First-principles data

| Formula | Symmetry | Functional | Remark | Result |
|---|---|---|---|---|
| Ti3NiRh2 | P4/mmm | r2SCAN meta-GGA | - | ΔHf -0.65 eV atom⁻¹ |
| Au2HgSiSe4 | I-42m | HISS | - | direction-averaged hole mass mh (harmonic mean) 0.141 m_0 |
| ordered Na0.8K0.2I | Immm | r2SCAN meta-GGA | - | ΔHf -1.63 eV atom⁻¹ |
| Sr2AuO4 | I4/mmm | HSE06 hybrid DFT | without LO-TO splitting | highest-frequency Γ mode without LO–TO splitting 641 1/cm |